DFT results

H2O2 adsorbed on Rh(111) precovered with 3.0 CH2CHCH2 per nm², 1.01 nm² cell
functional: RPBE//rev-vdW-DF2
remark: the same calculation in rev-vdW-DF2 missed its lab check on clean surfaces
ΔE_ads (negative for stable adsorption): 0.22 eV

W(NtBu)2(NMe2)2 adsorbed on W(110), with half a layer of O in threefold hollows (2×1), adsorbed without dissociation, 0.59/nm²
functional: r2SCAN+rVV10
remark: not checked against measurements
binding energy to the surface (negative if bound): -2.18 eV

SiH2Cl2 on AlN(0001) carrying F at a 3:4 ratio to the top Al atoms, adsorbed without dissociation, 1.00/nm²
functional: ωB97M-V//r2SCAN+rVV10
remark: not checked against measurements; the slab has an unscreened polarization field; at best metastable, as a reacted form is lower in r2SCAN+rVV10; a bond of the surface opens
binding energy to the surface (negative if bound): -1.44 eV

GaMe3 adsorbed on α-cristobalite SiO2(101) with 4.9 NH2 per nm², adsorbed without dissociation, 0.61/nm²
functional: rev-vdW-DF2//r2SCAN+rVV10
remark: not checked against measurements; the surface is metastable, as it has a lower form
binding energy to the surface (negative if bound): -0.98 eV

Si3H8 on Si-terminated TaSi2(10-12) with 15.7 F atoms per nm² preadsorbed, 1.53 nm² surface supercell
functional: rev-vdW-DF2
remark: this method missed its lab check on clean surfaces; the surface itself rearranges; the layer rearranges into a lower form than its reference; an adsorbed state may be short-lived; it may split as it lands; the layer has a lower arrangement that the search missed; the search may have missed a lower arrangement of the layer; may include a further rebuilding of the surface
ΔE_ads (negative for stable adsorption): -0.45 eV

Ni(acac)2 adsorbed on Al/Ni-terminated NiAl(110) precovered with 11.0 H per nm², 1.64 nm² cell, acac: acetylacetonate
functional: RPBE//rev-vdW-DF2
remark: the same calculation in rev-vdW-DF2 missed its lab check on clean surfaces
ΔE_ads (negative for stable adsorption): 0.30 eV
weakening of adsorption relative to the clean surface (positive if weaker): 0.23 eV

SiMe4 adsorbed on aminated monoclinic HfO2(001), with 3.8 bridging NH2 and 3.8 bridging OH per nm², adsorbed without dissociation, 0.95/nm²
functional: RPBE-D3//r2SCAN+rVV10
remark: not checked against measurements; the surface is metastable, as it has a lower form
binding energy to the surface (negative if bound): -0.53 eV

HNMe2 adsorbed on fluorinated α-Al2O3(1-102), with 8.2 terminal F and 8.2 bridging F per nm², adsorbed without dissociation, 0.82/nm²
functional: HSE06-D3//r2SCAN+rVV10
remark: not checked against measurements; the surface is metastable, as it has a lower form; a bond of the surface opens
binding energy to the surface (negative if bound): -2.21 eV

CH4 on an otherwise clean Au(111) surface, adsorbed without dissociation, 0.86/nm²
functional: rev-vdW-DF2
remark: the same calculation in r2SCAN+rVV10 missed its lab check; the real surface's reconstruction is left out
binding energy to the surface (negative if bound): -0.13 eV

NH3 adsorbed on Mo(321) precovered with 3.0 (CH3)3CN per nm², 1.67 nm² cell
functional: r2SCAN+rVV10//rev-vdW-DF2
remark: the same calculation in rev-vdW-DF2 missed its lab check on clean surfaces; the layer rearranges into a lower form than its reference; the search may have missed a lower arrangement of the layer
ΔE_ads (negative for stable adsorption): -1.09 eV

C2H6 on an otherwise clean Pd(111) surface, adsorbed without dissociation, 0.95/nm²
functional: rev-vdW-DF2
remark: the same calculation in r2SCAN+rVV10 missed its lab check
binding energy to the surface (negative if bound): -0.31 eV

AlHI2 at Al-terminated ZrAl3(110) (D0₂₃ phase)
functional: rev-vdW-DF2
remark: this method missed its lab check
ΔE_ads (negative for stable adsorption): -2.57 eV
reaction energy of formation from solid aluminum, gaseous HI and gaseous H2: -4.00 eV

(CH3)3CNH2 adsorbed on the Ru(0001) surface with 1.9 preadsorbed Cp ligands per nm², 1.59 nm² surface supercell
functional: rev-vdW-DF2
remark: this method missed its lab check on clean surfaces
ΔE_ads (negative for stable adsorption): -1.06 eV

adsorbed Si2Cl6 on CoSi(100) (mixed Co/Si termination, CO precoverage 3.4 nm⁻²), 1.17 nm² surface supercell
functional: optB88-vdW//rev-vdW-DF2
remark: the same calculation in rev-vdW-DF2 missed its lab check on clean surfaces
ΔE_ads (negative for stable adsorption): -1.22 eV

HNMe2 adsorbed on bare Ge(111), with adatoms and rest atoms (2×2), adsorbed without dissociation, 0.60/nm²
functional: ωB97M-V//r2SCAN+rVV10
remark: the same calculation in r2SCAN+rVV10 missed its lab check
binding energy to the surface (negative if bound): -0.89 eV

RuO4 on fluorinated anatase TiO2(101), 5.2 terminal + 5.2 bridging F per nm², adsorbed without dissociation, 0.86/nm²
functional: rev-vdW-DF2//r2SCAN+rVV10
remark: not checked against measurements
binding energy to the surface (negative if bound): -0.22 eV

adsorbed SiH3CH3 on the silicon-terminated (111) surface of NiSi2 already bearing 5.2 CH3 per square nanometer, 1.15 nm² surface supercell
functional: rev-vdW-DF2
remark: this method missed its lab check on clean surfaces
ΔE_ads (negative for stable adsorption): -0.27 eV
weakening of adsorption relative to the clean surface (positive if weaker): 0.00 eV

Ru(EtCp)2 adsorbed on GaN(0001), with OH on three in four of the top Ga atoms and H2O on the rest, adsorbed without dissociation, 0.95/nm²
functional: ωB97M-V//r2SCAN+rVV10
remark: not checked against measurements; the slab has an unscreened polarization field; the surface is metastable, as it has a lower form
binding energy to the surface (negative if bound): -0.89 eV

adsorbed Co(CO)3(NO) on CoAl(110) (mixed Al/Co termination, C2H5 precoverage 3.3 nm⁻²), 0.91 nm² surface supercell
functional: rev-vdW-DF2
remark: this method missed its lab check on clean surfaces
ΔE_ads (negative for stable adsorption): -3.08 eV

cyclo[CH2CH2CH2CH2CH2] adsorbed on Mo/Si-terminated tetragonal MoSi2(110)
functional: RPBE//rev-vdW-DF2
remark: the same calculation in rev-vdW-DF2 missed its lab check
ΔE_ads (negative for stable adsorption): 0.19 eV
formation energy (reference species: CH4(g), H2(g)): 4.30 eV

C2H4 adsorbed on bare TiN(111), ending in Ti, coverage 1.08 per nm², intact
functional: rev-vdW-DF2
remark: the same calculation in r2SCAN+rVV10 missed its lab check; may include a change of the slab's magnetic state; at best metastable, as a reacted form is lower in r2SCAN+rVV10
binding energy to the surface (negative if bound): -2.65 eV

hexafluoroacetylacetone (enol) adsorbed on a free monolayer of WSe2, adsorbed without dissociation, 0.66/nm²
functional: rev-vdW-DF2//r2SCAN+rVV10
remark: not checked against measurements
binding energy to the surface (negative if bound): -0.48 eV

H2 adsorbed on Ir(211) with an H precoverage of 9.1 nm⁻², 1.09 nm² surface supercell
functional: RPBE//rev-vdW-DF2
remark: the same calculation in rev-vdW-DF2 missed its lab check on clean surfaces
ΔE_ads (negative for stable adsorption): 0.03 eV

cyclo[CH2CH2CH2CHCH]/η2-CuAl(001), Al/Cu termination, axes b < c < a
functional: r2SCAN+rVV10//rev-vdW-DF2
remark: the same calculation in rev-vdW-DF2 missed its lab check
ΔE_ads (negative for stable adsorption): -1.28 eV
formation energy (reference species: CH4(g), H2(g)): 4.15 eV